Simulation summary

Crystal & Theory & Remark & Real part of the refractive index at 1550 nm \\
\hline
amorphous Te0.76Sb0.24 & r2SCAN with HSE06's shift & a learned potential made the glass & 4.906 \\
amorphous Ge19Te42S39 & r2SCAN with HSE06's shift & a learned potential made the glass & 3.285 \\
amorphous Ge19Se43Te38 & r2SCAN with HSE06's shift & a learned potential made the glass & 3.182 \\
amorphous Se0.32Ge0.31As0.19Te0.18 & r2SCAN with HSE06's shift & a learned potential made the glass & 3.495 \\
amorphous Ge0.27Se0.27Te0.24Si0.22 & r2SCAN with HSE06's shift & a learned potential made the glass & 3.303 \\
amorphous Se0.64Ge0.2In0.16 & r2SCAN with HSE06's shift & a learned potential made the glass & 2.636 \\
amorphous Ge34As10Se30Te26 & r2SCAN with HSE06's shift & a learned potential made the glass & 3.470 \\
amorphous Ge38As29Se33 & r2SCAN with HSE06's shift & a learned potential made the glass & 3.747 \\